{"compound": "Sn5Se7", "space_group": "P21/m", "method": "HSE06", "calculated E_gap [eV]": 0.73}
{"compound": "La2SnS5 (lanthanum tin sulfide)", "space_group": "Pbam, #55", "method": "r²SCAN+rVV10", "calculated lowest direct bandgap [eV]": 0.30}
{"compound": "CsNbSBr4", "space_group": "C2, #5", "method": "G0W0@r²SCAN, before the exciton", "calculated G₀W₀ quasiparticle gap (excitonic effects neglected) [eV]": 3.75}
{"compound": "CdIn4I6 (cadmium indium iodide)", "space_group": "P4/mnc, #128", "method": "r2SCAN", "bulk modulus K [GPa]": 13}
{"compound": "intermetallic MnCoGa2", "space_group": "P4/mmm, #123", "method": "r2SCAN", "ΔHf [eV/atom]": -0.18}
{"compound": "intermetallic Mn6RhPt", "space_group": "P4/mmm, #123", "method": "r²SCAN, from the optical spectrum", "free-carrier plasma energy [eV]": 3.68}
{"compound": "ordered SnTe0.25S0.75", "space_group": "Pm, #6", "method": "phonons at Γ and the response to a field (r²SCAN+rVV10)", "total (electronic + ionic) dielectric constant passed to AMSET": 32.7, "effective polar phonon frequency in energy units [meV]": 24}
{"compound": "AgInGeSe4", "space_group": "I-4", "method": "derived from AMSET without the carriers' screening of phonons (r²SCAN's bands fitted to HSE06's, with spin-orbit coupling), and from the phonons' Boltzmann equation (r²SCAN+rVV10)", "maximum n-type thermoelectric figure of merit at 900 K (κL scaled from 300 K)": 0.59}
{"compound": "Ti5TaN6 (titanium tantalum nitride)", "space_group": "C2/m, #12", "method": "r2SCAN", "total magnetic moment per atom [μ_B/atom]": 0.00}
{"compound": "CdAlSbTe", "space_group": "Pmn21, #31", "system": "temperature: 300", "method": "r²SCAN+rVV10", "maximum directional lattice thermal conductivity at room temperature from the Boltzmann transport equation with r2SCAN [W/m·K]": 6.56, "average LTC at room temperature excluding isotope scattering, from r2SCAN Boltzmann transport calculations [W/m·K]": 5.30, "four-phonon scattering fraction for heat-carrying modes at room temperature from the Boltzmann transport equation with r2SCAN [%]": 17.7, "cutoff MFP giving half of the total lattice thermal conductivity at room temperature by the BTE with the r2SCAN meta-GGA [nm]": 155.9, "κph,a (300 K, r2SCAN BTE) [W/m·K]": 6.56, "r2SCAN lattice thermal conductivity κL in the b direction at room temperature from the phonon Boltzmann equation [W/m·K]": 4.07}
{"compound": "ZnInGaS4 (zinc indium gallium sulfide)", "space_group": "I-4, #82", "method": "at 0 K, r²SCAN", "maximum clamped Pockels coefficient r^S [pm/V]": 3.45, "largest clamped electro-optic figure of merit n³r/ε with ε along the field [pm/V]": 4.98, "constant-strain EO figure of merit n³r in the most favorable direction [pm/V]": 43.7}
{"compound": "Hf2AlN MAX phase", "method": "r²SCAN+rVV10", "ΔHf [eV/atom]": -1.21}
{"compound": "yttrium tetraboride", "space_group": "P4/mbm, #127", "method": "r2SCAN", "ΔHf [eV/atom]": -0.66, "experimental value": "formation enthalpy = -261.7 kJ/mol (UB4 type, 298 K, reaction calorimetry with Pt)"}
{"compound": "Mg2B (magnesium boride)", "space_group": "P-3m1, #164", "method": "Meep, on r²SCAN", "dense-line contrast of the mask [%]": 98.0, "two-pitch best-focus delta of the mask [nm]": 6.8}
{"compound": "Cu2Ge", "space_group": "P63/mmc", "method": "r2SCAN", "theoretical density [g/cc]": 8.32, "energy of cohesion [eV/atom]": 3.73, "electronic DOS g(EF) [per eV per atom]": 0.287}
{"compound": "BeSnP2 (beryllium tin phosphide)", "space_group": "I-42d, #122", "system": "temperature: 300, bands: hse06, carriers: holes, doping: 19", "method": "strained cells' levels (r²SCAN, without spin-orbit coupling)", "deformation potential constant for holes [eV]": 2.3}